YAuSi in P-62m / GGA-PBEsol / lowest optical phonon at the zone centre (negative if imaginary) 58.51 cm⁻¹
MoCoRh5Al in Pmmm / PET-OMat-S (machine-learned potential) / lowest optical phonon at the zone centre (negative if imaginary) 117.8 cm⁻¹